DFT results

4H-SiC (P63mc), As on Si's site next to a vacancy of Si, 4H polytype, charge -2, spin 1/2, on the quasi-cubic site of Si and the quasi-cubic site of Si, about C1 symmetry, nucleus: C with 4 Si at 1.88 to 1.90 Å, 2.91 Å from the atom with the most spin / PBEsol on HSE06 geometries / isotropic ¹³C hyperfine coupling a: 11.7 MHz / axial ¹³C hyperfine coupling b (A∥ = a + 2b): 5.94 MHz / net spin on the atom (in its Voronoi cell): 0.052 electrons
hydroxylated α-Al₂O₃(0001) termination with 15.3 μ-OH/nm², adsorbed product of the step O-H* + Mo(NtBu)2(NMe2)2 → O-Mo(NtBu)2(NMe2)* + HNMe2, adsorption density 0.73 nm⁻² / r2SCAN on r2SCAN+rVV10 geometries (remark: the product may have lower forms) / shift of the vacuum level by the adsorbate (relative to the adsorbate-free surface): -0.21 eV
Ti(cyclo[CCHCHCHCH])Cp adsorbed on Al-terminated Al3Ti(110) / RPBE//rev-vdW-DF2 (remark: the same calculation in rev-vdW-DF2 missed its lab check) / formation energy (against Ti(s), CH4(g) and H2(g)): 11.95 eV
0.25 ML O(hcp)/Ru(0001)-(2×2), C atom (in C8H13Pt; bonded to 3 C and Pt) of the adsorbed product of the step Pt(MeCp)Me3 → Pt(MeCp)Me2* + Me*, adsorption density 0.99 nm⁻² / r2SCAN ΔSCF on r2SCAN+rVV10 geometries (remark: not checked against measurements; the product may have lower forms) / core-level C 1s binding-energy shift (relative to C bonded to 3 C and Pt in gaseous Pt(MeCp)Me3, after adding the adsorbate-free surface's work function): -0.53 eV / initial-state part of the C 1s shift (relative to C bonded to 3 C and Pt in gaseous Pt(MeCp)Me3, after adding the adsorbate-free surface's work function): 1.58 eV / final-state (screening) part of the C 1s shift (relative to C bonded to 3 C and Pt in gaseous Pt(MeCp)Me3, after adding the adsorbate-free surface's work function): -2.11 eV